Zr adatom on free-standing 1L 1H-TaS₂ with one V_Ta point defect, at its energetically most favourable site
functional: rev-vdW-DF2
out-of-plane distance from the centre plane of the sheet: 0.00 Å
net atomic charge of Zr from Bader analysis: 1.91 e
Hirshfeld spin moment of Zr: 0.00 Bohr magnetons
M_tot: 0 Bohr magnetons
shortest zirconium–sulfur distance: 2.55 Å
shortest zirconium–tantalum distance: 3.41 Å

reaction CH3C(CH3)CHC(CH3)CH3* → Hdmpd* + H* on Ru(10-11), Hdmpd: 2,4-dimethyl-1,3-pentadiene
functional: RPBE//rev-vdW-DF2
remark: the top lies below the separated reactants or products
activation barrier relative to the adsorbed reactant: -0.07 eV

BHF* → BH* + F* on W(110)
functional: harmonic transition-state theory on RPBE//rev-vdW-DF2
decadic logarithm of the forward rate coefficient in s⁻¹ at 200 °C: -0.3
decadic logarithm of the forward rate coefficient in s⁻¹ at 300 °C: 1.8
decadic logarithm of the forward rate coefficient in s⁻¹ at 400 °C: 3.4
log₁₀(k_−1/s⁻¹), reverse step, per site with θ = 1 for each reacting adsorbate, T = 300 °C: 4.0

an isolated pair of neutral He and Ne atoms, lowest electronic state found, spin-unrestricted
functional: scalar-relativistic r²SCAN
net number of unpaired electrons at 0.25 Å: 0.00
net number of unpaired electrons at 0.3 Å: 0.00
net number of unpaired electrons at 0.35 Å: 0.00
net number of unpaired electrons at 0.4 Å: 0.00
net number of unpaired electrons at 0.45 Å: 0.00
net number of unpaired electrons at 0.5 Å: 0.00

alpha-Al2O3 (space group R-3c), Ca on Al's site next to interstitial H, charge 0, C1 symmetry, local vibrational mode: the 2nd highest of 2, a bend or wag of H across its bond to O
functional: r²SCAN
fraction of the mode's kinetic energy localized on the defect's H atom: 0.93
angle between the c axis and the displacement of the defect H atom: 51 deg

body-centered cubic tantalum, substitutional Ni impurity (NiTa)
functional: PBEsol
remark: this method missed its lab check
relaxation volume: -6.9 Å3
biaxial strain coefficient of the formation energy, (110) plane, tensile strain positive: 86 meV/%
∂E_form/∂ε for [100] uniaxial loading with free lateral relaxation, tensile strain positive: 24 meV/%

amorphous InGaZnO4, Zn atom (bonded to 4 O; 2.56 Å from the defect) at interstitial H (charge -1; as H on metal; nearest metals Zn at 1.7 Å, In at 1.9 Å, Zn at 2.6 Å, Zn at 3.4 Å and Ga at 3.4 Å)
functional: HSE06 on r²SCAN geometries
remark: such values missed their lab check; a learned potential made the glass; usually not the lowest form at this charge
C_Q(⁶⁷Zn): -20.3 MHz

thermal ALD of TaN on N-terminated ε-TaN(10-11) from TaF5, then N2H4, doses: 10 Pa for 2 s then 100 Pa for 10 s, with 5 s purges
functional: a mean-field microkinetic model on RPBE//rev-vdW-DF2 (worse than guessing on published processes)
remark: this model missed its lab check; the model lacks some of a nitride's states, so a lack of growth may be false; no growth of TaN; that may be false, as this functional puts deposition too far uphill
net N loading per cycle at T = 400 °C: 0.24 atoms/nm²
net Ta loading per cycle at T = 400 °C: 0.15 atoms/nm²

elementary step WOF₄* + * → WF₄* + O* on tetragonal WSi₂(112) with Si termination
functional: rev-vdW-DF2
remark: this method missed its lab check; a lower path, on which other bonds change too, may exist; only an estimate, as no saddle converged
activation barrier relative to the adsorbed reactant: 1.37 eV
apparent activation energy relative to the gas-phase reactant: 0.81 eV

interstitial hydrogen in amorphous gallium zinc oxide (Ga:Zn = 5:1), 9-site average, 1 Ga around the site
functional: HSE06
remark: a learned potential made the glass; not checked against measurements
Ea,min of a single metal-to-metal H hop, q = -1: 0.86 eV

gas-phase reaction SiH3(NSi2H6) + H2O → SiH2(NSi2H6)(OH) + H2, NSi2H6: disilylamido
functional: ωB97M(2)//PBE0-D3(BJ)
ΔH_rxn at 298 K: -94.3 kJ/mol

the gas-phase dissociative ionization e⁻ + Al(SiH3)2 → Al(SiH3) + SiH3⁺ + 2 e⁻
functional: PBE0-D3(BJ)//ωB97X-D3(BJ)
remark: not checked against measurements
thermodynamic energy threshold E_thr at 0 K: 10.04 eV